First-principles data

Calculations on cubic Mg6As3P (Ia-3) with derived from a search for surface states (r²SCAN) yield a fraction of the bulk semilocal band gap retained at the surface of 96 %.
Calculations on Al4Ge3O12 (P21212) with derived from a search for surface states (r²SCAN) (remark: may differ on a face or cut of like energy) yield a fraction of the bulk semilocal band gap retained at the surface of 97 %.
Calculations on cubic Mg2C (Fm-3m) with derived from a search for surface states (r²SCAN) yield a fraction of the bulk semilocal band gap retained at the surface of 96 %.
Calculations on BaH2 (Fm-3m) with derived from a search for surface states (r²SCAN) yield a fraction of the bulk semilocal band gap retained at the surface of 100 %.